DFT results

compound	symmetry	functional	remark	ΔE_mix vs. Pmn21 Zn2InPN4 and Pmn21 Cd2InPN4 [meV per atom]
Cd1 In1 N4 P1 Zn1	Pc, No. 7	WC	doubtful: it includes the strain energy of another functional's geometry	8.849